{"formula": "Si(111) with a full layer of F, one on each top Si atom", "case": "etch step (*Si)2SiF2 → the surface without it + SiF2(g) (SiF2 leaving; once the site has reacted with 1 F2), 1.15 nm² surface cell", "xc": "HSE06-D3(BJ)//r²SCAN+rVV10", "remark": "r2SCAN+rVV10 missed its lab check on barriers; a lower path may exist; an adsorbed atom starts beneath the surface", "kinetic barrier [eV]": 2.41}